Calculated properties

* hydroxylated monoclinic HfO2(-111), with 2.3 terminal OH and 2.3 bridging OH per nm², surface Hf atom (bonded to 6 O, and to N of the adsorbate; 1.8 Å below the adsorbate-free surface's top heavy atom; one of 2 alike) beside the adsorbed product of the step O-Hf(NMe2)3* + O → O-Hf(NMe2)2(NMeCH2)* + OH (earlier: Hf(NMe2)4 binds at O-H and loses NMe2 as HNMe2), coverage 0.76 per nm²: HSE06 ΔSCF on r2SCAN+rVV10 geometries (remark: its lab check passed, but had no case like this; the product may have lower forms; less sure for a transition metal in a compound) hafnium 4f7/2 core-electron binding energy shift (ΔCEBE) from the same level in the substrate -0.03 eV